DFT results

At the DFT (r2SCAN) level, monoclinic Na3Li2Cu5O6F2 (No. 11) (remark: the magnetic order is undecided) shows a largest atomic magnetic moment of 0.61 μB, a J_s of 0.00 T, an absolute spin polarisation at the Fermi level of 0.00 % and an E(lowest non-FM order) − E(FM) of -1 meV per magnetic atom.
At the r2SCAN+rVV10 level, tetragonal SrYSb (No. 129) (remark: the magnetic order is undecided) shows a largest atomic magnetic moment of 0.51 μB, a J_s of 0.14 T, an absolute spin polarisation at the Fermi level of 67 % and an E(lowest non-FM order) − E(FM) of 0.0 meV per magnetic atom.
According to r2SCAN+rVV10, MoIn15Al16Sb32 (P-42m) (remark: the magnetic order is undecided) has a largest atomic magnetic moment of 2.12 μB, a J_s of 0.02 T and an E(lowest non-FM order) − E(FM) of 0.0 meV per magnetic atom.
According to hybrid DFT (HSE06), monoclinic RbSr3Cu11CoO16 (No. 12) has a largest atomic magnetic moment of 1.77 μB and a J_s of 0.18 T.